Computed values

## BaTaO3 [No. 221]
r2SCAN meta-GGA results
a: 4.092 Å
density: 8.879 g/cm^3
average distance from each atom to its closest neighbor: 2.215 Å
average distance between Ta and its 6 nearest neighbours: 2.046 Å

## SnTe2 [No. 205]
r2SCAN meta-GGA results
a: 7.606 Å

## Ca2Ga2Al5 [No. 123], tin at the gallium position, 1 in 8
r2SCAN meta-GGA results
a: 4.196 Å
cell parameter along the c axis: 10.27 Å
average distance from the dopant site to its 5 nearest neighbors: 2.757 Å
relative change in volume per atom: 1.878 %

## CdZn5Te6 [Cm], Li substituting for Zn (site 4 of 5), 20% Li
r2SCAN meta-GGA results
a: 22.61 Å
length of lattice vector b: 4.308 Å
cell parameter along the c axis: 7.313 Å
average distance from the dopant site to its 4 nearest neighbors: 2.699 Å
relative change in volume per atom: 0.054 %

## In3Se4 [No. 166], beryllium at the indium position (3-fold site), 1 in 12
r²SCAN+D3(BJ) results
a: 3.955 Å
cell parameter along the c axis: 38.60 Å
average distance from the dopant site to its 3 nearest neighbors: 2.184 Å
relative change in volume per atom: -1.113 %

## Ba2Ir2BSn2 [C2/m], Ru substituting for Ir, 1 in 8
r2SCAN meta-GGA results
a: 12.42 Å
length of lattice vector b: 4.622 Å
cell parameter along the c axis: 8.169 Å
average distance from the impurity site to its closest neighbour: 1.936 Å
relative change in volume per atom: -0.308 %

## Rb2NiS2 [No. 71], arsenic at the sulfur position, 12.5% As
HSE06 hybrid DFT results
a: 3.523 Å
length of lattice vector b: 7.353 Å
cell parameter along the c axis: 9.976 Å
average distance from the dopant site to its 2 nearest neighbors: 2.332 Å
relative change in volume per atom: 3.018 %

## Ba3Pd7In2 [No. 12], zinc at the indium position, 1 in 6
GGA-PBEsol results
a: 9.977 Å
length of lattice vector b: 5.749 Å
cell parameter along the c axis: 9.334 Å
average distance from the dopant site to its 6 nearest neighbors: 2.615 Å
relative change in volume per atom: -1.130 %

## Sc3RhGa3Si2 [No. 157], lanthanum at the scandium position, 1 in 9
r2SCAN meta-GGA results
a: 6.636 Å
cell parameter along the c axis: 4.083 Å
average distance from the dopant site to its 15 nearest neighbors: 3.175 Å
relative change in volume per atom: 3.550 %

## Fe6CoPt [Pmmm], Ag substituting for Pt, 1 in 4
GGA-PBEsol results
a: 2.888 Å
length of lattice vector b: 4.066 Å
cell parameter along the c axis: 8.066 Å
average distance from the dopant site to its 14 nearest neighbors: 2.686 Å
relative change in volume per atom: 0.133 %

## Ir7Co [Fm-3m], Al substituting for Co, 1 in 4
r2SCAN meta-GGA results
a: 7.647 Å
average distance from the dopant site to its 12 nearest neighbors: 2.719 Å
relative change in volume per atom: 0.203 %

## Ta5Nb5C2N3 [No. 156]
r2SCAN meta-GGA results
a: 3.115 Å
cell parameter along the c axis: 24.45 Å

## Y2Ni4Ga3Si [No. 115]
r2SCAN meta-GGA results
a: 3.991 Å
cell parameter along the c axis: 9.829 Å

## CdCN2 [No. 166], titanium at the cadmium position, 1 in 16
HSE06 hybrid DFT results
a: 3.553 Å
cell parameter along the c axis: 14.51 Å
average distance from the dopant site to its 6 nearest neighbors: 2.269 Å
relative change in volume per atom: -0.858 %

## Sc4BiTe3 [No. 139]
r2SCAN meta-GGA results
a: 5.925 Å
cell parameter along the c axis: 11.85 Å
density: 6.160 g/cm^3
average distance from each atom to its closest neighbor: 2.961 Å
average distance between Te and its 6 nearest neighbours: 2.962 Å

## Ga2Al5N7 [C2/m], O substituting for N (next to 5 Al and 1 Ga), 14.3% O
r2SCAN meta-GGA results
a: 9.412 Å
length of lattice vector b: 4.057 Å
cell parameter along the c axis: 6.646 Å
average distance from the dopant site to its 6 nearest neighbors: 2.150 Å
relative change in volume per atom: 4.861 %